Calculated properties

Measurements on unstrained Rb2Se (Fm-3m) find a density of 3.22 g/cm³. Within GGA-PBE, antifluorite Rb<sub>2</sub>Se (space group Fm-3m) (biaxial ε<sub>∥</sub> = +0.8%, (110) plane) is found to have a density of 3.071 g/cm³, a mean distance to the nearest neighbour of 3.515 Å, a shortest distance from Rb to its first shell of neighbours of 3.515 Å, a longest distance from Rb to its first shell of neighbours of 3.539 Å and a strain normal to the (110) plane of -0.672 %. Within rev-vdW-DF2, VWS2Se2 (space group P3m1) is found to have a density of 6.706 g/cm³, a mean distance to the nearest neighbour of 2.428 Å, a lattice constant a of 3.238 Å, a lattice constant c of 12.46 Å and a mean distance from the V site to its 6 nearest neighbours of 2.421 Å. CSi7 (space group R3m) was studied in r2SCAN meta-GGA, where its density equals 2.448 g/cm³, its mean distance to the nearest neighbour equals 2.184 Å, its lattice constant a equals 3.672 Å, its lattice constant c equals 36.35 Å and its mean distance from the C site to its 4 nearest neighbours equals 2.123 Å. tetragonal NbLi<sub>3</sub>O<sub>8</sub> (space group I-42m) was studied in GGA-PBEsol, where its density equals 3.196 g/cm³, its mean distance to the nearest neighbour equals 1.674 Å, its lattice constant a equals 5.598 Å and its mean distance from the Li site to its first shell of neighbours equals 2.536 Å. trigonal MoNbSe<sub>2</sub>Te<sub>2</sub> (space group P3m1) was studied in rev-vdW-DF2, where its density equals 7.085 g/cm³, its mean distance to the nearest neighbour equals 2.642 Å, its lattice constant a equals 3.492 Å, its lattice constant c equals 13.36 Å and its mean distance from the Nb site to its 6 nearest neighbours equals 2.695 Å. Within GGA-PBE, rhombohedral SrAsFeSnO<sub>6</sub> (space group R3) is found to have a density of 5.276 g/cm³, a mean distance to the nearest neighbour of 1.997 Å, a lattice constant a of 5.709 Å, a lattice constant c of 14.49 Å and a mean distance from the Sn site to its 3 nearest neighbours of 2.011 Å. Within DFT-LDA, trigonal AuGa<sub>3</sub>In<sub>2</sub>Sb<sub>6</sub> (space group P3m1) is found to have a density of 6.365 g/cm³, a mean distance to the nearest neighbour of 2.654 Å, a lattice constant a of 4.364 Å, a lattice constant c of 21.61 Å and a mean distance from the Au site to its 4 nearest neighbours of 2.647 Å. When GeSe (orthorhombic, Pnma) is measured, the density is 5.6 g/cm³ (298 K). Within rev-vdW-DF2, GeSe (space group Ibam) is found to have a density of 5.171 g/cm³, a mean distance to the nearest neighbour of 2.578 Å, a lattice constant a of 8.759 Å, a lattice constant b of 11.56 Å, a lattice constant c of 3.846 Å and a shortest distance from Ge to another atom of 2.578 Å. Within GGA-PBEsol, monoclinic CuAuTl<sub>2</sub>O<sub>2</sub> (space group C2/m) is found to have a density of 9.217 g/cm³, a mean distance to the nearest neighbour of 2.084 Å, a lattice constant a of 10.76 Å, a β of the conventional cell of 103.8 ° and a mean distance from the Tl site to its 3 nearest neighbours of 2.634 Å. Within GGA-PBEsol, rhombohedral PbCdIn<sub>3</sub>Ca<sub>3</sub> (space group R-3m) is found to have a density of 5.918 g/cm³, a mean distance to the nearest neighbour of 3.309 Å, a lattice constant a of 6.948 Å, a lattice constant c of 15.79 Å and a mean distance from the In site to its 12 nearest neighbours of 3.392 Å. LiBiPb2O6 (space group R3) was studied in GGA-PBEsol, where its density equals 8.635 g/cm³, its mean distance to the nearest neighbour equals 2.174 Å, its lattice constant a equals 5.761 Å, its lattice constant c equals 14.58 Å and its mean distance from the Pb site to its first shell of neighbours equals 2.183 Å. cubic Zr<sub>3</sub>HfBa<sub>4</sub>O<sub>12</sub> (space group Im-3m) (biaxial ε<sub>∥</sub> = -2%, (001) plane) was studied in DFT-LDA, where its density equals 7.133 g/cm³, its mean distance to the nearest neighbour equals 2.212 Å, its shortest distance from O to its first shell of neighbours equals 2.025 Å, its longest distance from O to its first shell of neighbours equals 2.111 Å and its strain normal to the (001) plane equals 1.060 %. Within GGA-PBE, orthorhombic TaTiSi<sub>4</sub> (space group F222) is found to have a density of 6.546 g/cm³, a mean distance to the nearest neighbour of 2.550 Å, a lattice constant a of 4.814 Å, a lattice constant b of 8.328 Å, a lattice constant c of 8.635 Å and a mean distance from the Ta site to its 10 nearest neighbours of 2.706 Å. Measurements on ZnTe (P63mc) find a = 4.31, c = 7.09 Å (wurtzite, 298 K). Measurements on ZnTe (zincblende, F-43m) find a density of 5.6 g/cm³ (300 K). wurtzite ZnTe (space group P6<sub>3</sub>mc) was studied in GGA-PBE, where its density equals 5.457 g/cm³, its mean distance to the nearest neighbour equals 2.670 Å, its lattice constant a equals 4.352 Å, its lattice constant c equals 7.161 Å and its mean distance from the Te site to its 4 nearest neighbours equals 2.672 Å. Within GGA-PBE, monoclinic Al<sub>3</sub>GaIn<sub>2</sub>Sb<sub>6</sub> (space group Cm) is found to have a density of 4.785 g/cm³, a mean distance to the nearest neighbour of 2.721 Å, a lattice constant a of 16.69 Å, a lattice constant b of 4.487 Å, a lattice constant c of 10.70 Å and a β of the conventional cell of 105.8 °. As measured, SnO2 (P42/mnm) has a density of 7 g/cm³ (288 to 298 K). Within GGA-PBE, hexagonal SnO<sub>2</sub> (space group P6<sub>2</sub>22) is found to have a density of 3.592 g/cm³, a mean distance to the nearest neighbour of 1.949 Å, a lattice constant a of 6.030 Å, a lattice constant c of 6.637 Å and a mean distance from the Sn site to its 4 nearest neighbours of 1.949 Å. ZrGeCSi (space group P3m1) was studied in GGA-PBEsol, where its density equals 4.687 g/cm³, its mean distance to the nearest neighbour equals 2.090 Å, its lattice constant a equals 3.796 Å, its lattice constant c equals 5.789 Å and its mean distance from the Zr site to its 3 nearest neighbours equals 2.193 Å. Within GGA-PBEsol, Co2Pt2SiGe (space group P3m1) is found to have a density of 12.60 g/cm³, a mean distance to the nearest neighbour of 2.360 Å, a lattice constant a of 3.927 Å, a lattice constant c of 6.009 Å and a mean distance from the Pt site to its first shell of neighbours of 2.793 Å. InGa2P3 (space group P3m1) was studied in GGA-PBE, where its density equals 4.238 g/cm³, its mean distance to the nearest neighbour equals 2.410 Å, its lattice constant a equals 3.998 Å, its lattice constant c equals 9.829 Å and its mean distance from the P site to its 4 nearest neighbours equals 2.453 Å. Within r2SCAN meta-GGA, cubic ScNi (space group Pm-3m) (biaxial ε<sub>∥</sub> = +3%, (001) plane) is found to have a density of 5.357 g/cm³, a mean distance to the nearest neighbour of 2.755 Å, a shortest distance from Sc to its first shell of neighbours of 2.755 Å, a longest distance from Sc to its first shell of neighbours of 2.755 Å and a strain normal to the (001) plane of -3.175 %. NbTaB2 (space group P4/mmm) was studied in GGA-PBE, where its density equals 10.06 g/cm³, its mean distance to the nearest neighbour equals 2.301 Å, its lattice constant a equals 3.255 Å, its lattice constant c equals 4.603 Å and its mean distance from the B site to its 6 nearest neighbours equals 2.302 Å. Within GGA-PBE, trigonal HgAu<sub>5</sub>SbO<sub>6</sub> (space group P-31c) is found to have a density of 11.74 g/cm³, a mean distance to the nearest neighbour of 2.140 Å, a lattice constant a of 6.085 Å, a lattice constant c of 12.38 Å and a mean distance from the Au site to its first shell of neighbours of 2.224 Å. hexagonal AlB<sub>2</sub>P<sub>3</sub> (space group P-6m2) was studied in PBE+D3(BJ), where its density equals 2.549 g/cm³, its mean distance to the nearest neighbour equals 2.005 Å, its lattice constant a equals 3.224 Å and its mean distance from the P site to its 3 nearest neighbours equals 2.034 Å. Within GGA-PBE, trigonal Al<sub>3</sub>ScB<sub>2</sub>N<sub>6</sub> (space group P3m1) is found to have a density of 3.297 g/cm³, a mean distance to the nearest neighbour of 1.752 Å, a lattice constant a of 3.005 Å, a lattice constant c of 14.92 Å and a mean distance from the Sc site to its 4 nearest neighbours of 2.027 Å.